Computed values

Q: What does r2SCAN on r2SCAN+rVV10 geometries give for a surface Si atom (bonded to 3 N, and to N of the adsorbate; 0.2 Å below the adsorbate-free surface's top heavy atom; one of 3 alike) beside intact adsorbed Hf(NEtMe)4 on clean β-Si₃N₄(0001) slab (coverage 0.67 per nm²) (remark: the surface is metastable, as it has a lower form; partly dissociated, with a bond stretched by over 18%)?
A: The ground-state partial charge on Si from Bader analysis is 3.05 e, the Bader charge of Si with the core hole (hole charge included) is 2.94 e and the peak-to-peak variation of the initial-state silicon 2p3/2 shift among like atoms is 0.05 eV.

Task: estimate the DD-r2SCAN result for Ag at the Ge position in rutile germanium dioxide (space group P4₂/mnm) (net spin 1 μB at charge 0 and 2 μB at charge -1).
Answer: trap level Et − Ev (0/−) 1.79 eV and trap depth Ec − Et (0/−) 3.21 eV

Q: What does DFT-HSE06 give for a complex of Ta at the Zr position and Al at the Zr position in baddeleyite (zirconia) (in its lowest form at each charge) (remark: not checked against measurements)?
A: The relaxation volume ΔV_rel of the -1 charge state, Fermi energy at the valence band edge is -7.4 Å³ and the defect relaxation volume in charge state -1 at EF = E_CBM is -6.8 Å³.

Q: What does DFT-r2SCAN give for a complex of interstitial Li and substitutional Au in diamond cubic silicon (space group Fd3̄m) (in its lowest form at each charge) (remark: the spin is unsure)?
A: The trap level Et − Ev (0/−) is 0.56 eV, the pressure coefficient of the energy separation from the VBM up to the (0/-1) level is -2 meV/GPa and the pressure coefficient of the (0/-1) transition level relative to the conduction band, as depth below the CBM is -16 meV/GPa.

Task: estimate the rev-vdW-DF2 on r2SCAN+rVV10 geometries result for the reaction Si-CH3 + HBr → Si-Br + CH4 of one molecule with one Si-CH3 bond in methyl-terminated OSG (SiCOH) with Me/Si ≈ 0.33 (Si₃₀C₁₀O₅₅H₃₀ cell) (lowest found in a search over such bonds) (remark: the same calculation in r2SCAN+rVV10 missed its lab check on reaction energies; the glass is a bond-switching model).
Answer: reaction energy (relative to the gas-phase molecule and pristine glass, by-product in the gas phase, negative if exothermic) -0.94 eV

Task: estimate the BEEF-vdW on rescaled rev-vdW-DF2 geometries result for S in place of one Sc atom 2.6 Å below the Sc-terminated ScSi(010) surface (axes c < a < b, S relaxes off the site) (remark: the same calculation in rev-vdW-DF2 missed its lab check on pure metals; run without spin, though it may be magnetic).
Answer: substitutional formation energy E_f (μ_S from gaseous H₂S minus H₂, μ_Sc from bulk solid Sc) 2.35 eV and segregation energy E_seg with respect to the same type of site at a depth of 4.8 Å (negative if this site is favoured) -0.06 eV

Task: estimate the transition-state theory on r2SCAN+rVV10 result for the reaction Si-O + H2 → Si-H + H-O of one molecule with one Si-O bond in amorphous MgSiO3 (at one 1.62 Å bond picked for a low product, with the attacked Si bonded to 4 O, and the leaving O to 1 Si and 2 Mg at angles of 91° and 170° to the bond) (remark: not checked against measurements; a learned potential made the glass; other bonds change too; may be several orders of magnitude too high; the search is unsure in glasses with a metal; includes the molecule's move from another atom, where it may react more easily; no tunnelling or back reaction).
Answer: log10 of the rate constant in s⁻¹ from the pre-reaction complex at 25 °C -19.5

Q: What does r2SCAN on r2SCAN+rVV10 geometries give for an O atom (bonded to C, and to Hf of the surface) of intact adsorbed HCOOH on hydroxyl-covered monoclinic HfO₂(001) with a bridging OH density of 7.6 × 10¹⁴ cm⁻² (coverage 0.95 per nm²) (remark: at best metastable, as a reacted form is lower)?
A: The ground-state partial charge on O from Bader analysis is -1.24 e, the Bader charge of O with the core hole (hole charge included) is -0.71 e and the Bader electrons gained by the adsorbate upon core-hole creation (overestimates the charge transfer) is 0.14.

Task: estimate the RPBE on rescaled r2SCAN geometries result for an unsupported 1.13-nm-thick nanosheet with (112̄0) faces, made of molybdenum phosphide (space group P6̄m2) (7 atomic layers, with 5.6 F atoms/nm² adsorbed in an ordered layer on the top face, 300 K, current along [0001]) (remark: not checked against measurements; functionals differ widely on its moments; for the clean film: very sensitive to the Fermi level).
Answer: G_bal/G_bal,clean along the same crystal direction 1.35

Q: What does DFT-HSE06 give for interstitial H near the interface of SiO2 on relaxed Si0.5Ge0.5(001) (0.3 Å into the Si0.5Ge0.5 from interface 1, bonded to 2 Si at charge +1, bonded to 1 Si at charge -1) (remark: one site in one model; a metastable level; this method missed its lab check; includes rebonding)?
A: The mass-weighted structural difference between the equilibrium geometries in charge states 0 and -1 is 8.1 amu^½ Å.

Task: estimate the ωB97X-D3(BJ) result for the reactant complex of the gas-phase abstraction Ru(EtCp)(dmpd) + F → Ru(cyclo[C(CH2CH2)CHCHCHCH])(dmpd) + HF (doublet; dmpd: 2,4-dimethylpentadienyl).
Answer: length of the C–H bond that is cleaved in the reaction 1.10 Å, MBO(C–H) for the bond broken during the reaction 0.96, F–H distance (bond formed in the reaction) 2.59 Å and Mayer bond order of the F–H bond formed in the reaction 0.00

Task: estimate the rev-vdW-DF2 result for CH2CH2OH adsorbed on Mo(110) precovered with 1.1 PhMe per nm² (1.75 nm² cell).
Answer: closest C(ads)–Mo(surf) contact 2.34 Å, closest O(ads)–Mo(surf) contact 2.25 Å, d_max(C-H) within the adsorbate 1.13 Å, d_C–C of the adsorbed species 1.51 Å, C–O bond distance in the adsorbate 1.47 Å and O–H bond distance in the adsorbate 0.98 Å

Q: What does r2SCAN+rVV10 give for the reaction AsH2C(CH3)3(g) + Cl* → AsHC(CH3)3* + HCl(g) (exchange with a surface group; the molecule's H atom bonds to the surface group's Cl atom, and the rest of the molecule stays on the surface) at a surface Ga atom on otherwise adsorbate-free GaSb(110) surface (a neighbouring Sb bears H, 1.58 nm² cell) (remark: not checked against measurements)?
A: The adsorption energy before reaction (negative if bound) is -1.20 eV, the reaction energy after desorption of the gaseous product, relative to the separated reactants is 0.46 eV, the ΔE_rxn from the separated reactants to the adsorbed products, prior to desorption is -0.07 eV and the ΔE_des of the gaseous product is 0.53 eV.

Q: What does rev-vdW-DF2 give for AlF surface species on a Ni₂Al₃(101̄1) slab with aluminum termination (remark: this method missed its lab check)?
A: The chemisorption or physisorption energy (negative if bound) is -2.02 eV and the formation energy with Al(s), HF(g) and H₂(g) as reference states is -1.97 eV.

Task: estimate the DFT-r2SCAN result for a complex of C at the Al position and C at the Al position in α-alumina (space group R3̄c) (charge +4, Ci symmetry, local vibrational mode: the 3rd highest of 6, shared by the defect's C and C) (remark: its lab check passed, but had no case like this).
Answer: harmonic wavenumber 1308 cm-1 and ω_harm (both defect ¹²C → ¹³C) 1270 cm-1

Q: What does PBEsol + harmonic transition-state theory on rescaled r2SCAN geometries and vibrations give for Ar hopping between interstitial positions in iridium (space group Fm3̄m) (under 1 bar of Ar, as if the solution stayed dilute and no compound formed) (remark: not checked against measurements; the small cell strains the interstitial, raising its energy; the small cell strains the saddle, raising its energy)?
A: The log10 permeability in atoms/(m·s) at 100 °C is -207.6, the log10 permeability in atoms/(m·s) at 400 °C is -108.2 and the log10 permeability in atoms/(m·s) at 800 °C is -62.0.

Task: estimate the PBEsol on HSE06 geometries result for interstitial N next to interstitial N in wurtzite AlN (space group P63mc) (charge -1, spin 1/2, about C1 symmetry, nucleus: Al with 5 N at 1.90 to 2.00 Å, 1.91 Å from the atom with the most spin) (remark: the isotropic part lacks core polarization).
Answer: isotropic component of the aluminum-27 hyperfine interaction 16.1 MHz and b(²⁷Al) = (A∥ − A_iso)/2 3.60 MHz

Task: estimate the DFT-r2SCAN result for N on O's site next to Y on Hf's site in HfSiO4 (space group I41/amd) (in its lowest form at each charge) (remark: the pair may not be bound; not checked against measurements).
Answer: lowest principal value of the force dipole tensor at defect charge q = -2, Fermi level at the top of the valence band (positive when it dilates the crystal) 17.8 eV, intermediate principal component of the defect elastic dipole in charge state -2, Fermi energy at the valence-band maximum, positive for a defect that expands the host 18.1 eV and largest principal value of the elastic dipole tensor in charge state -2 with the Fermi level at the VBM (positive for lattice expansion) 23.2 eV

Task: estimate the DFT-r2SCAN result for an O atom (bonded to 3 Ga; 3.78 Å from the defect) at an O vacancy holding one H (charge -1; as H on metal; the missing O was bonded to 3 Ga; nearest metals Ga at 1.6 Å, In at 2.2 Å, Ga at 2.3 Å, Ga at 2.9 Å and Ga at 3.4 Å) in amorphous InGaO_x (In/Ga = 1/2) (remark: not checked against measurements; a learned potential made the glass; metals trap two of the electrons, and in HSE06 such forms are almost never as stable as charge +1; without the cell's charged background, about 0.2 eV higher per unit of positive charge; with the core hole its sign may differ).
Answer: ΔEB(O 1s, initial state) with respect to the pristine-film O average 0.20 eV and O 1s binding energy shift in the initial-state approximation, relative to the same atom without the defect -0.20 eV

Task: estimate the DFT-r2SCAN result for nitrogen on the oxygen site near the interface of a-HfO₂ on a-InGa₃Zn₂O₈ (6.4 Å into the amorphous InGa3Zn2O8 from interface 1, at a site bonded to 2 Ga + 1 In) (remark: one site in one model; the same calculation in HSE06 missed its lab check).
Answer: effective correlation energy U_eff at charge state 0 0.43 eV

Task: estimate the transition-state theory on rev-vdW-DF2//r2SCAN+rVV10 result for the reaction NH2* → NH* + H* (decomposition of an adsorbed fragment; the group's H moves to a surface N atom that is three or more bonds from its site, and its N atom bonds to a surface In atom that is two bonds from its site) at two bonded surface atoms (In-NH2 and N-H) on otherwise clean InN(11-20) (1.40 nm² cell) (remark: r2SCAN+rVV10 missed its lab check on barriers).
Answer: log10 of the rate coefficient for crossing the barrier, in s⁻¹, at 400 °C 5.8, log10 of the rate coefficient for crossing the barrier, in s⁻¹, at 550 °C 6.9 and log10 of the rate coefficient for crossing the barrier, in s⁻¹, at 700 °C 7.7

Q: What does LAK on r2SCAN geometries give for a Zn atom (bonded to 4 O at 1.89 to 2.11 Å) (the 2nd highest in coupling of 3 such) in amorphous GaZnO_x (Ga/Zn = 1/5) (defect-free, quenched sample 3) (remark: such values missed their lab check; a learned potential made the glass)?
A: The zinc-67 quadrupolar coupling C_Q is -21.3 MHz.

Task: estimate the DFT-HSE06 result for a complex of a Si vacancy defect and C at the Si position in α-quartz silica (in its lowest form at each charge) (remark: depends on the cell's size; not checked against measurements).
Answer: formation energy relative to the unstrained crystal at -1.5% hydrostatic volume strain, defect charge 0 -129 meV, formation energy relative to the unstrained crystal at +1.5% hydrostatic volume strain, defect charge 0 141 meV, strain-induced shift in formation energy under -2% in-plane biaxial strain on (001), charge state q = 0 -52 meV, formation enthalpy change of the defect in charge state 0 with uniaxial loading along [100] to -1% strain, preferred orientation -149 meV and formation enthalpy change of the defect in charge state 0 with uniaxial loading along [100] to +1% strain, preferred orientation -75 meV

Q: What does PBE0-D3(BJ)/SMD//B3LYP-D4 give for the aqueous cleavage of the W-O bond of WO2(OH)-OWO2OH (a cluster model of WO3) by acid hydrolysis with H3O⁺ (4 further explicit waters, etchant at 1 mol/L, hydrolysis) (remark: this method missed its lab check; the vibrations don't confirm a saddle; includes the metal's uptake of water; the metal may hold too few waters; forms with a further bridge, which can be much lower, were left out)?
A: The Gibbs free energy of activation for W–O bond cleavage at 25 °C relative to the separated reactants is 26.4 kJ mol⁻¹.

Q: What does RPBE on rescaled r2SCAN geometries give for a free-standing 1.24 nm thick (111) film of NiSi2 (space group Fm-3m) (12 atomic layers, both faces Si-terminated and cut 0.78 Å above the next Ni layer, with 8 N atoms/nm² adsorbed in an ordered layer on the top face, 300 K, current along [1-21]) (remark: not checked against measurements)?
A: The ballistic conductance per unit width is 7.19 G₀/nm, the G_ballistic/A is 0.440 ×10¹⁵ S/m², the ballistic conductance per area normalized to the bulk value is 0.710, the conductivity ratio σ/σ_bulk assuming equal, constant relaxation times is 0.521 and the G_bal/G_bal,clean along the same crystal direction is 0.771.

Q: What does RPBE on r2SCAN geometries give for Ag solute in tantalum (space group P4₂/mnm) (remark: the same calculation in r2SCAN missed its lab check; this route is in doubt)?
A: The equilibrium activation energy for diffusion by the interstitial mechanism, relative to its most stable site is 4.58 eV.

Q: What does DFT-PBEsol give for cobalt (space group P6₃/mmc) (in shear on (11-20) along [0001], other stresses relaxed) (remark: not checked against measurements; approximate; only a few wavevectors were tested)?
A: The σ_true at first loss of stability (elastic instability) is 10.2 GPa and the γ_eng at first instability is 10.9 %.

Task: estimate the PBEsol + dilute-defect thermodynamics result for ReAl₆ (space group Cmcm) (0.2 at.% excess Al) (remark: the same calculation in r2SCAN missed its lab check on diffusion in compounds; a lower path may exist).
Answer: Q_eff (Re interstitial, ∥ c, 300 °C), formation plus migration 5.44 eV

Q: What does r2SCAN ΔSCF on HSE06 geometries give for an N atom (bonded to 2 Al at 1.80 to 1.81 Å and 1 Ga at 1.84 Å; 0.0 Å from the defect's centre; 0.9 Å into the Al0.25Ga0.75N from the interface at the N face (000-1) of Al0.25Ga0.75N) at an N dangling bond (backed by two Al and one Ga) (charge -1; 0.9 Å into the Al0.25Ga0.75N from the interface at the N face (000-1) of Al0.25Ga0.75N) in a stack of Si3N4 on the polar faces of Al0.25Ga0.75N (remark: atoms' shifts narrowly missed their lab check; one small model of the interface)?
A: The shift in the nitrogen 1s core-electron binding energy from its mean inside the pristine Al₀.₂₅Ga₀.₇₅N is -1.90 eV.

Task: estimate the r2SCAN with semicore states result for a Zn atom (bonded to 5 O at 1.94 to 2.15 Å) in amorphous In-Zn oxide (In:Zn = 1:2) (defect-free, quenched sample 7) (remark: such values missed their lab check; a learned potential made the glass).
Answer: zinc-67 quadrupolar coupling C_Q -9.6 MHz

Task: estimate the HISS result for an O vacancy near the interface of a-SiO₂ on ML MoS₂ (7.3 Å into the amorphous SiO2 from interface 2, at a site bonded to 2 Si) (remark: one site in one model; a metastable level in HSE06; not converged with the cell's size; the same calculation in HSE06 missed its lab check).
Answer: (+2/+1) charge transition level above the VBM of monolayer MoS₂ 1.48 eV

Q: What does r2SCAN+rVV10 give for a C atom (in C3NiO3; bonded to O and Ni) of the adsorbed product of the step Ni(CO)4 → Ni(CO)3* + CO* on bare Rh(111) (coverage 1.01 per nm²) (remark: the product may have lower forms)?
A: The C–O bond length is 1.14 Å, the C–Ni bond length is 1.77 Å and the height along the surface normal, measured from the adsorbate-free slab's topmost heavy atom is 3.8 Å.